Simulation summary

Calculations on gaseous Pt(MeCp)⁺ (singlet, cation of: (methylcyclopentadienyl)platinum) with ωB97X-D3(BJ) yield a minimum center–ligand bond length r(Pt–C) of 2.053 angstrom and a longest centre–ligand distance r<sub>max</sub>(Pt–C) of 2.772 angstrom.